Calculations on CuTl2As [Cmcm] with r²SCAN yield a compression modulus of 24 GPa.
Calculations on Li3LuP2 [P-3m1] with r²SCAN+rVV10 yield an E_form of -1.12 eV per atom.
With r²SCAN+rVV10, we obtain for the (100) silicon dibromide dichloride surface [C2/c] an ionisation energy of 7.52 eV.
With r²SCAN+rVV10, we obtain for Li6CdCl8 [Fm-3m] a mass density of 2.67 g cm⁻³, a ΔE vs. competing phases of 11 meV per atom and a cohesive energy per atom of 3.41 eV per atom.
With r²SCAN, we obtain for CeNi4Zn [P-6m2] a computed bandgap of 0.00 eV.
Calculations on CrSI [Pmmn] with r²SCAN (remark: the magnetic order is undecided) yield a total magnetic moment per atom of 1.00 μB/atom.
With r²SCAN, we obtain for Pr2Mn4Co13 [R3m] a shear modulus of 43 GPa and an E of 116 GPa.
Calculations on BeNi7Sn8(BO3)16 [R-3] with r²SCAN+U yield a mass density of 5.13 g cm⁻³ and a ΔE vs. competing phases of 25 meV per atom.
With HSE06, we obtain for Ba2W3O10 [C2/m] a computed bandgap of 0.00 eV.
With RPBE, we obtain for the (100) surface of Fe5Co6Al [Immm] a surface energy γ of 2.10 J/m^2.
Calculations on Ba24Cr7O44(SO4) [Cm] with r²SCAN yield an E_form of -2.62 eV per atom.
Calculations on interstitial B in Ni4InSb [Cmcm] with r²SCAN yield an E_b of one added B atom of 0.34 eV, an effective volume of one added boron atom of 9.9 Å3 and a M_tot(host cell + one B atom) − M_tot(host cell) of 0.00 Bohr magnetons.
With PBEsol, we obtain for Sc2SiTe [R-3m] a mass density of 4.60 g cm⁻³, a ΔE vs. competing phases of 89 meV per atom and a density of states at the Fermi level of 0.21 per eV per atom.
Calculations on AgCTeO3F3 [R-3] with HSE06 yield a computed bandgap of 1.94 eV.
Calculations on Ag18NiN6Se5O18 [P3] with r²SCAN yield a shear modulus of 11 GPa and an E of 30 GPa.
With the study of a defect (r²SCAN+rVV10, against HSE06's band edges, with one trapped carrier's self-interaction removed), we obtain for an interstitial phosphorus atom (P_{i}) in HgCd3S4 [P-43m] an E_f(defect) at E_F = (E_V + E_C)/2 for the most favorable chemical potentials of 2.00 eV and a formation energy of the interstitial with the Fermi level at midgap, referenced to the pure element of 1.82 eV.